The point defect Nb_Mo (site 1 of 3) in ordered W0.125Mo0.875 (space group R-3m) (1 out of 28) was studied in SevenNet-0 (machine-learned potential), where its substitution energy equals -0.65 eV.
Within PET-OMat-S (machine-learned potential), the point defect P_S (next to 3 Cr and 1 Mg) in Mg2InCr3S8 (space group R-3m) (1 out of 16) (remark: not the ground state) is found to have a substitution energy of 1.76 eV.